First-principles data

- triclinic Cu2Mg(PO4)2 (P1): r2SCAN 45 component of the elastic stiffness tensor in Voigt notation -7.6 GPa, 46 component of the elastic stiffness tensor in Voigt notation 5.0 GPa, 56 component of the elastic stiffness tensor in Voigt notation -7.0 GPa
- Zr5Bi3N (P63/mcm): r2SCAN ε_2 at 3 eV excluding the intraband (Drude) term 13, ε_2 at 5 eV excluding the intraband (Drude) term 13
- trigonal CaScInCl6 (P-31c): r2SCAN+rVV10 shifted to the HSE06 gap E_onset (direct absorption, α = 1/μm) 3.79 eV, computed absorption onset relative to the band gap 0.24 eV, E_onset (direct absorption, α = 10/μm) 3.94 eV, coefficient of direct absorption for 589 nm light 0.00 per μm, ideal PCE at 0.5 μm absorber thickness (direct transitions only) 0.3 %
- triclinic Rb2AgPS4 (P-1): r2SCAN+rVV10 effective electron mass along a direction 3° from [010] 0.49 m₀, electron m* at 25° relative to [10−1] 1.8 m₀, electron m* at 20° relative to [101] 2.9 m₀
- AgZnAl6 (Amm2): r2SCAN volume-normalized absorption cross section of a small nanosphere in water (400–700 nm) 4.9 μm²/μm³, volume-normalized absorption cross section of a small nanosphere in water (700–1350 nm) 1.3 μm²/μm³
- half-Heusler ErAuSn, 119Sn Mössbauer spectrum: r2SCAN isomer shift at Sn nuclei (CaSnO3 or SnO2 standard) 1.70 mm/s, Sn quadrupole splitting 0.00 mm/s
- monoclinic CaMgTi2O6 (C2/c): r2SCAN electron effective mass 4.00 m₀
- BaGa4Te7 (Pmn21): r2SCAN+rVV10 band center ε_5s − E_VBM of occupied Te states -10.72 eV, Te 5p electron count per atom (filled states) 4.4, band center ε_5p − E_VBM of occupied Te states -2.22 eV
- La3InTe2 (Immm): r2SCAN+rVV10 bare plasma frequency ω_pl 2.11 eV, rms electron group velocity at E_F 4.44 ×10⁵ m/s, ρ_0λ product 50.4 ×10⁻¹⁶ Ω m², min. plasma freq. 1.76 eV, maximum plasma energy ħω_p 2.28 eV, product of bulk resistivity and mean free path (ρ_0λ) along the optimal axis 41.8 ×10⁻¹⁶ Ω m²
- Y5RuPd4 (P4/mmm): r2SCAN computed VBM–CBM gap 0.00 eV
- tetragonal Hf3RuPd2 (P4/mmm): r2SCAN Hf 5d PDOS at E_F (states/eV/Hf atom) 0.68, Ru 4d PDOS at E_F (states/eV/Ru atom) 0.30, Pd 4d PDOS at E_F (states/eV/Pd atom) 0.21
- orthorhombic BaCu2Zn2As3 (Cmcm): r2SCAN ρ × λ (worst axis) 53.5 ×10⁻¹⁶ Ω m²
- monoclinic RbGeVSe3 (P21/m): r2SCAN+rVV10 E_VBM − E_VBM(opposite spin) 0.15 eV, energy separation between the spin-up and spin-down conduction band minima 0.84 eV
- orthorhombic Sc3Pt (Pnma): r2SCAN avg. Bader vol. (Sc) 14.7 Å^3, avg. Bader vol. (Pt) 39.2 Å^3
- hexagonal Hf3Ru3Ge2Si (P-62m): r2SCAN bulk modulus K 206 GPa
- trigonal Hf2TiRh3 (P-3m1): r2SCAN bare plasma frequency ω_pl 5.84 eV, rms electron group velocity at E_F 4.45 ×10⁵ m/s, ρ_0λ product 6.83 ×10⁻¹⁶ Ω m², min. plasma freq. 5.71 eV, maximum plasma energy ħω_p 6.10 eV, product of bulk resistivity and mean free path (ρ_0λ) along the optimal axis 6.34 ×10⁻¹⁶ Ω m²
- orthorhombic RbMnZrF7 (Cmcm): r2SCAN+U electron effective mass along the b axis 11 m₀, effective mass of electrons along the crystallographic c axis 18 m₀, effective mass of electrons along the crystallographic a axis 26 m₀
- orthorhombic TiCu6Zn6 (Immm): r2SCAN Ti 3d PDOS at E_F (states/eV/Ti atom) 1.71, Cu 3d PDOS at E_F (states/eV/Cu atom) 0.090, Zn 3d PDOS at E_F (states/eV/Zn atom) 0.009
- orthorhombic AgInTiS3 (Cmcm): r2SCAN Ag 4d electron count per atom (filled states) 9.8, band center ε_4d − E_VBM of occupied Ag states -4.28 eV, In 5s electron count per atom (filled states) 1.3, band center ε_5s − E_VBM of occupied In states -4.60 eV, In 5p electron count per atom (filled states) 1.6, Ti 3d electron count per atom (filled states) 2.6
- rhombohedral ScAu4Zn2Al (R-3m): r2SCAN shortest Au–Al bond length 2.61 Å, shortest Au–Zn bond length 2.65 Å, shortest Sc–Au bond length 2.87 Å
- Li4AlCrO6 (C2): r2SCAN+U saturation magnetic polarisation J_s 0.12 T
- Rb3TeF (Pm-3m): HSE06 computed VBM–CBM gap 3.15 eV
- hexagonal La3NiGa3Ge2 (P-62m): r2SCAN La 5d electron count per atom (filled states) 2.2, La 5d-band center vs. E_F (occupied states) -2.46 eV, La 4f electron count per atom (filled states) 0.2, La 4f-band center vs. E_F (occupied states) -1.73 eV, Ni 3d electron count per atom (filled states) 8.8, Ni 3d-band center vs. E_F (occupied states) -2.01 eV
- monoclinic K2PbVCl8 (P2/m): r2SCAN+U+rVV10 shifted to the HSE06 gap n at 589 nm along the indicatrix axis 44° from the crystallographic c axis 1.99, refractive index n_b at 589 nm 2.10, real part of the refractive index at 589 nm with the electric field 42° off the a axis 2.30
- monoclinic NbPd2Cu2 (C2/m): r2SCAN λ_dip (reflectance) 540 nm, reflectance at the dip 53 %
- DyNiC2 (Amm2): r2SCAN optical reflectivity R at 450 nm 33 %, optical reflectivity R at 550 nm 39 %, optical reflectivity R at 633 nm 45 %, optical reflectivity R at 650 nm 45 %
- tetragonal YZrCu2 (P4/mmm): r2SCAN yttrium electric field gradient (V_zz) -5.63 ×10²¹ V/m², Y quadrupolar asymmetry parameter η_Q 0.00, zirconium electric field gradient (V_zz) 7.08 ×10²¹ V/m², Zr quadrupolar asymmetry parameter η_Q 0.00, magnitude of C_Q(Zr) 30.1 MHz, highest zero-field quadrupole resonance frequency of the Zr nuclei 9.04 MHz
- rhombohedral YHI2 (R3m): r2SCAN+rVV10 shifted to the HSE06 gap E_onset (direct absorption, α = 1/μm) 3.93 eV, computed absorption onset relative to the band gap 0.31 eV, E_onset (direct absorption, α = 10/μm) 4.02 eV, coefficient of direct absorption for 589 nm light 0.00 per μm, ideal PCE at 0.5 μm absorber thickness (direct transitions only) 0.1 %
- ScPd14Cu (P4/mmm): r2SCAN unscreened plasma energy of the conduction electrons 4.84 eV, minimum unscreened plasma energy over polarizations 4.30 eV, lowest plasmon energy 8.05 eV, −ε_1/ε_2 at 633 nm 0.71, total solar absorptance of an opaque surface 30 %, VLT (10 nm film) 24 %
- rhombohedral Ce2(C3H2O6)3·6H2O (R32): r2SCAN+rVV10 avg. Bader vol. (Ce) 16.6 Å^3, avg. Bader vol. (H) 1.6 Å^3, avg. Bader vol. (C) 4.7 Å^3, avg. Bader vol. (O) 16.1 Å^3
- Mg5In4 (P63/mcm): r2SCAN number of electrons outside the atoms per formula unit 0.02
- orthorhombic Sr2Rh3 (Cmce): r2SCAN avg. Bader vol. (Sr) 19.0 Å^3, avg. Bader vol. (Rh) 24.7 Å^3